crystal	symmetry	system	functional	remark	result
HfWTi$_{2}$O$_{8}$	Pm	+0.5% isotropic strain within the (001) plane	DFT (PBEsol)	-	energy relative to the unstrained structure 0.405 meV per atom; average in-plane stress (σ$_{xx}$ + σ$_{yy}$)/2 (tensile > 0) 1.388 GPa
RuCo$_{3}$Si$_{4}$	R3	+1.5% isotropic strain within the (10$\bar{1}$0) plane	DFT (PBEsol)	doubtful	energy relative to the unstrained structure 6.128 meV per atom
MgBeO$_{2}$	P3m1	under uniaxial strain of +1.5% in the [1$\bar{1}$00] direction	SevenNet-0 (machine-learned potential)	-	energy relative to the unstrained structure 0.752 meV per atom; uniaxial normal stress (compression negative) 1.554 GPa
LaLuO$_{3}$ (lanthanum lutetium oxide)	P3m1	-2% isotropic strain within the (0001) plane	WC	-	energy relative to the unstrained structure 10.48 meV per atom; average in-plane stress (σ$_{xx}$ + σ$_{yy}$)/2 (tensile > 0) -5.829 GPa
rhombohedral barium metatitanate	-	+2% isotropic strain within the (0001) plane	rigid-ion Morse (force field)	doubtful	energy relative to the unstrained structure 11.45 meV per atom; average in-plane stress (σ$_{xx}$ + σ$_{yy}$)/2 (tensile > 0) 6.908 GPa
SiO2	P6222	+3% biaxial strain in the (10-10) plane	Vashishta (force field)	-	energy relative to the unstrained structure 6.582 meV per atom; average in-plane stress (σ$_{xx}$ + σ$_{yy}$)/2 (tensile > 0) 2.479 GPa
B4 magnesium monoxide	-	+3% isotropic strain within the (11$\bar{2}$0) plane	DFT (PBEsol)	-	energy relative to the unstrained structure 10.54 meV per atom; average in-plane stress (σ$_{xx}$ + σ$_{yy}$)/2 (tensile > 0) 5.081 GPa
Mg5Zn3O8	R3m	-2.25% biaxial strain in the (0001) plane	rigid-ion Morse (force field)	-	energy relative to the unstrained structure 11.41 meV per atom; average in-plane stress (σ$_{xx}$ + σ$_{yy}$)/2 (tensile > 0) -9.022 GPa